Q: What does r²SCAN give for Sc₂AlGe (P2₁/m)?
A: The reflectance (λ = 450 nm) is 45 %, the reflectance (λ = 550 nm) is 46 %, the reflectance (λ = 633 nm) is 43 % and the reflectance (λ = 650 nm) is 43 %.

Q: What does r²SCAN give for HfIr (P2₁/m)?
A: The reflectance (λ = 450 nm) is 45 %, the reflectance (λ = 550 nm) is 49 %, the reflectance (λ = 633 nm) is 53 % and the reflectance (λ = 650 nm) is 54 %.

Q: What does r²SCAN give for Ti₄NbC₄ (I4/m)?
A: The reflectance (λ = 450 nm) is 44 %, the reflectance (λ = 550 nm) is 46 %, the reflectance (λ = 633 nm) is 56 % and the reflectance (λ = 650 nm) is 55 %.

Task: estimate the r²SCAN result for BaF (R3̄m).
Answer: reflectance (λ = 450 nm) 45 %, reflectance (λ = 550 nm) 63 %, reflectance (λ = 633 nm) 55 % and reflectance (λ = 650 nm) 52 %

Task: estimate the r²SCAN result for ScMg₃Pd₂ (Fd3̄m).
Answer: reflectance (λ = 450 nm) 58 %, reflectance (λ = 550 nm) 62 %, reflectance (λ = 633 nm) 61 % and reflectance (λ = 650 nm) 61 %

Task: estimate the r²SCAN result for WRh4Zn3 (P4/mmm).
Answer: reflectance (λ = 450 nm) 58 %, reflectance (λ = 550 nm) 56 %, reflectance (λ = 633 nm) 54 % and reflectance (λ = 650 nm) 53 %

Q: What does r²SCAN give for BaMg₂Ag₂ (I4/mmm)?
A: The reflectance (λ = 450 nm) is 73 %, the reflectance (λ = 550 nm) is 72 %, the reflectance (λ = 633 nm) is 74 % and the reflectance (λ = 650 nm) is 73 %.

Q: What does r²SCAN give for Pt₅Cu₄Zn (P4/mmm)?
A: The reflectance (λ = 450 nm) is 54 %, the reflectance (λ = 550 nm) is 57 %, the reflectance (λ = 633 nm) is 64 % and the reflectance (λ = 650 nm) is 65 %.

Q: What does r2SCAN+rVV10 give for BaAg2AsSe4 (I222)?
A: The reflectance (λ = 450 nm) is 24 %, the reflectance (λ = 550 nm) is 30 %, the reflectance (λ = 633 nm) is 34 % and the reflectance (λ = 650 nm) is 35 %.

Q: What does r²SCAN give for Y₄Mg₅Ag (C2/m)?
A: The reflectance (λ = 450 nm) is 53 %, the reflectance (λ = 550 nm) is 53 %, the reflectance (λ = 633 nm) is 56 % and the reflectance (λ = 650 nm) is 57 %.

Task: estimate the r²SCAN result for Sr2Au2Sn (Immm).
Answer: reflectance (λ = 450 nm) 53 %, reflectance (λ = 550 nm) 59 %, reflectance (λ = 633 nm) 66 % and reflectance (λ = 650 nm) 67 %

Q: What does r2SCAN+rVV10 give for Ba₂CaSn₂Sb₄ (C2/m)?
A: The reflectance (λ = 450 nm) is 51 %, the reflectance (λ = 550 nm) is 45 %, the reflectance (λ = 633 nm) is 39 % and the reflectance (λ = 650 nm) is 39 %.

Q: What does r²SCAN give for Ba2MgAg6Ga (R-3m)?
A: The reflectance (λ = 450 nm) is 53 %, the reflectance (λ = 550 nm) is 67 %, the reflectance (λ = 633 nm) is 71 % and the reflectance (λ = 650 nm) is 71 %.

Task: estimate the r²SCAN result for Cu₂TeSe (R3m).
Answer: reflectance (λ = 450 nm) 17 %, reflectance (λ = 550 nm) 72 %, reflectance (λ = 633 nm) 81 % and reflectance (λ = 650 nm) 83 %

Q: What does r²SCAN give for MgAuGa (Pnma)?
A: The reflectance (λ = 450 nm) is 62 %, the reflectance (λ = 550 nm) is 55 %, the reflectance (λ = 633 nm) is 63 % and the reflectance (λ = 650 nm) is 66 %.

Q: What does r²SCAN give for VNiRuPt (Pmmm)?
A: The reflectance (λ = 450 nm) is 68 %, the reflectance (λ = 550 nm) is 68 %, the reflectance (λ = 633 nm) is 67 % and the reflectance (λ = 650 nm) is 67 %.

Task: estimate the r²SCAN result for La₃AcRu (C2/m).
Answer: reflectance (λ = 450 nm) 53 %, reflectance (λ = 550 nm) 60 %, reflectance (λ = 633 nm) 59 % and reflectance (λ = 650 nm) 59 %

Q: What does r2SCAN+rVV10 give for Ba₂CuS₃ (Immm)?
A: The reflectance (λ = 450 nm) is 19 %, the reflectance (λ = 550 nm) is 19 %, the reflectance (λ = 633 nm) is 18 % and the reflectance (λ = 650 nm) is 17 %.

Task: estimate the r²SCAN result for TiPd2Au (P4/mmm).
Answer: reflectance (λ = 450 nm) 60 %, reflectance (λ = 550 nm) 52 %, reflectance (λ = 633 nm) 57 % and reflectance (λ = 650 nm) 56 %

Task: estimate the r²SCAN result for RhIr₂Pt (Pmm2).
Answer: reflectance (λ = 450 nm) 76 %, reflectance (λ = 550 nm) 77 %, reflectance (λ = 633 nm) 79 % and reflectance (λ = 650 nm) 80 %

Task: estimate the r²SCAN result for Ca₂Cu₄GeP₃ (P4̄m2).
Answer: reflectance (λ = 450 nm) 37 %, reflectance (λ = 550 nm) 35 %, reflectance (λ = 633 nm) 42 % and reflectance (λ = 650 nm) 45 %

Q: What does r²SCAN give for MgSn₃ (P6₃/mmc)?
A: The reflectance (λ = 450 nm) is 86 %, the reflectance (λ = 550 nm) is 87 %, the reflectance (λ = 633 nm) is 85 % and the reflectance (λ = 650 nm) is 85 %.

Q: What does r²SCAN give for Mg₄TaPd₁₅ (P4/mmm)?
A: The reflectance (λ = 450 nm) is 57 %, the reflectance (λ = 550 nm) is 60 %, the reflectance (λ = 633 nm) is 59 % and the reflectance (λ = 650 nm) is 59 %.

Q: What does r²SCAN give for CoPd₃ (I4/mmm)?
A: The reflectance (λ = 450 nm) is 65 %, the reflectance (λ = 550 nm) is 68 %, the reflectance (λ = 633 nm) is 69 % and the reflectance (λ = 650 nm) is 69 %.